hydroxylated monoclinic HfO2(-111), with 2.3 terminal OH and 2.3 bridging OH per nm², C atom (in C4H12GaN2; bonded to 3 H and N; one of 4 alike) of the adsorbed product of the step O-H* + Ga(NMe2)3 → O-Ga(NMe2)2* + HNMe2, coverage 0.76 per nm²
functional: r2SCAN ΔSCF on r2SCAN+rVV10 geometries
remark: not checked against measurements; the product may have lower forms
core-level C 1s binding-energy shift (relative to C bonded to 3 H and N in gaseous Ga(NMe2)3): -0.54 eV
initial-state part of the C 1s shift (relative to C bonded to 3 H and N in gaseous Ga(NMe2)3): 0.62 eV
final-state (screening) part of the C 1s shift (relative to C bonded to 3 H and N in gaseous Ga(NMe2)3): -1.16 eV

C54 TiSi2 with Mo substituted on Si sites at the (131) twin boundary, one solute atom per 0.73 nm², with a the shortest axis and c the longest
functional: RPBE
remark: not checked against measurements
ΔW_sep per solute atom (Rice-Wang), solute at the most stable site of either fracture surface, negative for embrittlement: 0.14 eV

bixbyite In2O3, osmium dopant on an indium site (Os_In), on the In site with 6 O neighbours at a mean 2.19 Å, net spin 2 μB at charge +3 and 3 μB at charge +2, in a metastable form at charge +2
functional: HSE
remark: such energies were too low in their lab check
classical (Franck-Condon) emission energy for radiative electron capture at charge +3: 0.50 eV
vertical photoionization energy for electron emission from charge state +2: 2.58 eV

wurtzite-structure Al0.75Sc0.25N with 6.25% cation-site occupancy by zirconium and 2.08% charge-compensating metal-site vacancies, (0001) film at +2% biaxial strain, one quasi-random Al32Sc12Zr3N48 cell, uniform polarization reversal through the layered hexagonal structure
functional: HSE06 on r2SCAN+rVV10 geometries
remark: not checked against measurements
activation barrier for ferroelectric switching: 101.7 meV per formula unit

baddeleyite (ZrO2), niobium dopant on a zirconium site neighboring interstitial fluorine (Nb_Zr–F_i), charge -1, spin 1/2, about C1 symmetry, nucleus: Zr with 7 O at 2.06 to 2.24 Å, 3.42 Å from the atom with the most spin
functional: r2SCAN on HSE06 geometries
remark: hardly checked against measurements for such a metal; the isotropic part lacks core polarization; in a test radical the isotropic part was over 25% off the all-electron value
axial hyperfine parameter b of ⁹¹Zr (defined by A∥ = a + 2b): 0.51 MHz

wurtzite-structure ZnO containing 16.7 at.% sodium and 16.7 at.% indium relative to total cations, stress-free, one quasi-random Zn32Na8In8O48 cell
functional: r2SCAN+rVV10
remark: the gap is narrow, which makes responses unsure
mean Z*⊥(Zn), perpendicular to c: 2.08 e
mean Born effective charge of zinc parallel to the c axis: 2.10 e
mean Z*⊥(Na), perpendicular to c: 0.99 e
mean Born effective charge of sodium parallel to the c axis: 1.04 e
mean Z*⊥(In), perpendicular to c: 2.89 e
mean Born effective charge of indium parallel to the c axis: 3.08 e

the reaction Ir(cyclo[CCHCHCHCH])* → Ir* + cyclo[CCHCHCHCH]* on Ir(100)
functional: harmonic transition-state theory on optB88-vdW//rev-vdW-DF2
remark: the same calculation in rev-vdW-DF2 missed its lab check on barriers
log10 of the site-normalized backward rate constant in s⁻¹ at unit coverages, 300 °C: 10.1

cubic Y2O3, interstitial manganese (Mn_i)
functional: r²SCAN
remark: this charge state isn't settled
d_min(Mn–O), q = -2: 1.84 Å